Calculations on the reaction C5H13O2Si* + H* → C3H8 + C2H6O2Si* at a full inhibitor layer of trimethoxy(propyl)silane (bound by Si(nPr)(OMe)3 + H* → SiC5H13O2* + CH4O; 2.8 per nm²) on amorphous SiO₂ film surface with an areal OH density of 4.1/nm² (1.45 nm² supercell) with rev-vdW-DF2//r²SCAN+rVV10 (remark: r2SCAN+rVV10 missed its lab check on layers' densities and losses; a higher saddle may lie on the way; one patch of a glass that a learned potential made; the slab has a lower form) yield a barrier height of 2.54 eV. Calculations on the etch step (*Si)(*SiH)SiCl2 + Cl2(g) → (*SiH)SiCl3 + *SiCl (Cl2 breaking the Si-Si back bond; once the site has reacted with 1 HCl) on hydrogen-terminated silicon (110) with one Si-H bond per top-layer atom (1.25 nm² surface cell) with r²SCAN+rVV10 (remark: this method missed its lab check on barriers; a lower path may exist) yield an activation barrier relative to the adsorbed reactants of 1.25 eV, an energy of the transition state with respect to the infinitely separated reactants of 1.01 eV, a reverse barrier height of 5.36 eV and an overall E_a (max. rise from any state to a later state) of 1.25 eV.